1. BAlSbAs in #8: DFT (LDA) (remark: doubtful: it includes the strain energy of another functional's geometry) total energy with respect to the Pm configuration with 50% unlike-atom pairs -38.88 meV per atom
2. ordered SnS₁.₂₅Se₀.₇₅ in #6, ordered, space group Pm, 33% unlike pairs: revTPSS (remark: doubtful: it includes the strain energy of another functional's geometry) total energy with respect to the Pm configuration with 50% unlike-atom pairs 2.742 meV per atom
3. ordered InSe₀.₅S₀.₅ in #6, ordered, space group Pm, 56% unlike pairs: PET-MAD-S 1.6+D3(BJ) (machine-learned potential) total energy with respect to the Pm configuration with 50% unlike-atom pairs -1.559 meV per atom
4. HfTaN in #6, ordered, space group Pm, 42% unlike pairs: LAK (remark: doubtful: it includes the strain energy of another functional's geometry) total energy with respect to the Pm configuration with 50% unlike-atom pairs 4.854 meV per atom
5. InGa₂As₃ in #8: DFT (r2SCAN) total energy with respect to the Pm configuration with 50% unlike-atom pairs 7.248 meV per atom